Computed values

Formula & Space group & Case & Theory & Remark & Result & measured \\
\hline
KH₂OCl & #51 & - & r2SCAN & - & cell volume per atom 18.4 Å³ per atom & - \\
Pt₅CuP & #123 & - & PET-MAD-S 1.6 (machine-learned potential) & - & frequency of the lowest Γ-point optical mode (negative values denote imaginary frequencies) 55.02 cm⁻¹ & - \\
Pb₆S₂SeTe₃ & #47 & - & r²SCAN+rVV10 & doubtful: the gap is so narrow that the bands may be inverted & effective mass of electrons 0.16 m_0 & - \\
TiGe₂O₆ & #162 & - & PBEsol+DMFT & - & maximum dynamically screened moment of a d shell in the paramagnetic state 0.041 μB; largest instantaneous d-shell magnetic moment 1.131 μB & - \\
Ba3SiSe & Imma & - & r2SCAN & - & formation energy -1.07 eV atom⁻¹ & - \\
BaCo₂O₃ & #65 & - & PET-OMat-S (machine-learned potential) & without LO-TO splitting & highest Γ-point phonon frequency 654 cm⁻¹ & - \\
Na₅InF₈ & #82 & - & WC & doubtful: it includes the strain energy of another functional's geometry & formation energy -2.65 eV atom⁻¹ & - \\
PuNTe & #129 & - & LDA & - & magnetic moment 1.15 μB per atom & - \\
FeCu2Ga & Fm-3m & at 6 GPa & LAK & - & mean density of states in a window of roughly ±0.2 eV centred on E_F 0.583 states/eV per atom; average electron speed at the Fermi level 4.561 10⁵ m/s; near-E_F spin polarization -60.37 %; maximum local spin moment 3.207 μB & - \\
LiYBr₄ & #10 & +2% strain applied along the [010] axis & r²SCAN+D3(BJ) & - & E(ε) − E(0) 1.516 meV atom⁻¹; stress along the uniaxial loading direction (positive for tension) 0.811 GPa & - \\
SrCaPd₂CuGe₃ & #1 & +2% strain applied along the [001] axis & BLYP & - & mean density of states in a window of roughly ±0.4 eV centred on E_F 0.562 states/eV per atom & - \\
ordered MnVSe₁.₅S₁.₅ & #6 & - & r2SCAN & - & magnetic moment 1.20 μB per atom & - \\
LiNbIrAl & F-43m & - & SCAN+rVV10 & - & computed minimum direct band gap 0.971 eV & - \\
Sc₅Co₄Pd & #123 & - & BEEF-vdW & - & mean density of states in a window of roughly ±0.2 eV centred on E_F 0.553 states/eV per atom & - \\
W₂CrMn₃ & #166 & - & PET-OMat-S (machine-learned potential) & - & frequency of the lowest Γ-point optical mode (negative values denote imaginary frequencies) 123.0 cm⁻¹ & - \\
Y₃AlO₆ & #146 & P = 3 GPa & r2SCAN & - & effective mass of electrons 0.66 m_0 & - \\
Ba₃GeO₄ & #123 & - & PBEsol & - & cell volume per atom 19.1 Å³ per atom & - \\
In4Ga2Se5S & P3m1 & -1.2% uniaxial strain along [1-100] & rev-vdW-DF2 & - & directionally averaged hole effective mass (harmonic mean) 0.116 m_0; E(ε) − E(0) 0.802 meV atom⁻¹; stress along the uniaxial loading direction (positive for tension) -0.736 GPa & - \\
C₃H₁₂AlN & #160 & +3.6% (112̄0) biaxial strain & rVV10 & - & computed E_gap 5.09 eV & - \\
TiMoS₂Se₂ & #156 & +1.5% strain applied along the [112̄0] axis & GFN1-xTB (tight binding) & doubtful: it relaxed to a cell whose proportions differ from the given one's by over 8% & E(ε) − E(0) 1.437 meV atom⁻¹; stress along the uniaxial loading direction (positive for tension) 1.550 GPa & - \\
Mg2ZrGeO6 & R3 & - & PBEsol & - & elastic stiffness coefficient c13 114.2 GPa; elastic stiffness coefficient c33 296.7 GPa; elastic stiffness coefficient c44 102.1 GPa; Poisson's ratio from the Hill-averaged bulk and shear moduli 0.274; longitudinal wave speed c_L in a polycrystal 8.053 km/s; shear sound speed (polycrystalline) 4.495 km/s & - \\
Pd₂Au₃In₂ & #12 & - & PBEsol & - & formation energy -0.32 eV atom⁻¹ & - \\
Fe₆InSb & #123 & - & HSE06 & doubtful & cell volume per atom 14.6 Å³ per atom & - \\
4H-ZnS & P63mc & - & PBEsol+D3 & - & directionally averaged hole effective mass (harmonic mean) 0.396 m_0 & ZnS (phase not stated): hole mass = 0.57 m_e (average weighted mass) \\